First-principles data

## amorphous In-Zn mixed oxide with a molar In-to-Zn ratio of 2:1, O atom (bonded to 2 In and 1 Zn; 3.60 Å from the defect) at an O vacancy (charge +2; the missing O was bonded to 3 In and 1 Zn; nearest metals In at 2.1 Å, In at 2.2 Å, Zn at 2.3 Å, In at 2.7 Å and Zn at 3.2 Å)
LAK on r²SCAN geometries results
remark: such values missed their lab check; a learned potential made the glass; includes a lasting rearrangement of the glass; the sign means little, as η is near 1
C_Q (e²qQ/h) of ¹⁷O: -4.74 MHz

## amorphous In-Ga mixed oxide with a molar In-to-Ga ratio of 1:2, O atom (bonded to 3 Ga; 2.29 Å from the defect) at an O vacancy holding two H (charge +2; as one H on metal and a hydroxyl; the missing O was bonded to 4 Ga; nearest metals Ga at 1.8 Å, Ga at 2.0 Å, Ga at 2.2 Å, Ga at 2.2 Å and Ga at 3.3 Å)
LAK on r²SCAN geometries results
remark: such values missed their lab check; a learned potential made the glass
C_Q (e²qQ/h) of ¹⁷O: 4.87 MHz

## amorphous InGaZnO4 of low density (5.24 g/cm³), O atom (bonded to 4 In; 3.67 Å from the defect) at interstitial H (charge +1; as a hydroxyl; nearest metals Zn at 2.4 Å, Zn at 2.4 Å, In at 2.7 Å, In at 2.7 Å and In at 2.7 Å)
LAK on r²SCAN geometries results
remark: such values missed their lab check; a learned potential made the glass
C_Q (e²qQ/h) of ¹⁷O: -0.94 MHz

## amorphous In-Ga-Zn oxide (In:Ga:Zn = 1:1:2), O atom (bonded to 1 Ga and 2 Zn; 3.00 Å from the defect) at interstitial H (charge +1; as a hydroxyl; nearest metals In at 2.5 Å, Zn at 2.5 Å, Zn at 2.5 Å, Ga at 2.9 Å and In at 3.2 Å)
r2SCAN results
remark: such values missed their lab check; a learned potential made the glass
C_Q (e²qQ/h) of ¹⁷O: 4.34 MHz
EFG asymmetry parameter η: 0.80

## amorphous phase of In-Ga-Zn-O with 3:1:1 cation stoichiometry, O atom (bonded to 3 In and 1 Ga at 1.86 to 2.50 Å), defect-free, quenched sample 1
r2SCAN results
remark: such values missed their lab check; a learned potential made the glass
C_Q (e²qQ/h) of ¹⁷O: -3.26 MHz
EFG asymmetry parameter η: 0.51

## amorphous In-Ga-Zn oxide (In:Ga:Zn = 1:4:1), O atom (bonded to 3 Ga; 2.96 Å from the defect) at an O vacancy (charge 0; the missing O was bonded to 3 Ga; nearest metals Ga at 1.4 Å, Ga at 1.6 Å, Ga at 2.1 Å, Ga at 2.8 Å and Ga at 3.4 Å)
LAK on r²SCAN geometries results
remark: such values missed their lab check; a learned potential made the glass
C_Q (e²qQ/h) of ¹⁷O: 4.70 MHz

## amorphous phase of In-Ga-Zn-O with 10:1:1 cation stoichiometry, O atom (bonded to 4 In; 1.83 Å from the defect) at interstitial H (charge +1; as a hydroxyl; nearest metals In at 2.6 Å, In at 2.6 Å, In at 3.0 Å, In at 3.1 Å and In at 3.2 Å)
r2SCAN results
remark: such values missed their lab check; a learned potential made the glass; includes a lasting rearrangement of the glass
C_Q (e²qQ/h) of ¹⁷O: 1.94 MHz
EFG asymmetry parameter η: 0.57

## amorphous phase of In-Ga-Zn-O with 1:2:1 cation stoichiometry, O atom (bonded to 1 In, 1 Ga and 1 Zn; to 2 In, 1 Ga and 1 Zn without the defect; 2.92 Å from the defect) at an O vacancy holding one H (charge -1; as H on metal; the missing O was bonded to 1 In and 2 Ga; nearest metals In at 1.6 Å, Ga at 1.7 Å, Ga at 2.0 Å, Zn at 3.4 Å and In at 3.8 Å)
HSE06 on r²SCAN geometries results
remark: such values missed their lab check; a learned potential made the glass; metals trap two of the electrons, and in HSE06 such forms are almost never as stable as charge +1
C_Q (e²qQ/h) of ¹⁷O: -4.00 MHz

## amorphous In-Ga mixed oxide with a molar In-to-Ga ratio of 1:1, O atom (bonded to 4 In; to 3 In without the defect; 2.75 Å from the defect) at interstitial H (charge +1; as a hydroxyl; nearest metals In at 2.7 Å, Ga at 2.7 Å, In at 2.7 Å, Ga at 2.8 Å and In at 2.9 Å)
HSE06 on r²SCAN geometries results
remark: such values missed their lab check; a learned potential made the glass; includes a lasting rearrangement of the glass
C_Q (e²qQ/h) of ¹⁷O: 0.91 MHz

## amorphous In-Ga mixed oxide with a molar In-to-Ga ratio of 1:5, O atom (bonded to 3 Ga at 1.82 to 1.91 Å), defect-free, quenched sample 2
r²SCAN with semicore states results
remark: such values missed their lab check; a learned potential made the glass
C_Q (e²qQ/h) of ¹⁷O: 6.62 MHz

## non-crystalline In2O3, O atom (bonded to 3 In; to 4 In without the defect; 3.31 Å from the defect) at an O vacancy holding one H (charge +1; as H on metal; the missing O was bonded to 4 In; nearest metals In at 2.0 Å, In at 2.5 Å, In at 2.6 Å, In at 3.0 Å and In at 3.7 Å)
HSE06 on r²SCAN geometries results
remark: such values missed their lab check; a learned potential made the glass
C_Q (e²qQ/h) of ¹⁷O: 3.88 MHz

## amorphous phase of In-Ga-Zn-O with 1:3:6 cation stoichiometry, O atom (bonded to 1 Ga and 2 Zn; 2.85 Å from the defect) at an O vacancy holding one H (charge -1; as H on metal; the missing O was bonded to 1 Ga and 2 Zn; nearest metals Ga at 1.5 Å, Zn at 1.7 Å, Zn at 1.8 Å, Zn at 2.7 Å and Ga at 3.3 Å)
r2SCAN results
remark: such values missed their lab check; a learned potential made the glass; metals trap two of the electrons, and in HSE06 such forms are almost never as stable as charge +1
C_Q (e²qQ/h) of ¹⁷O: 4.20 MHz
EFG asymmetry parameter η: 0.46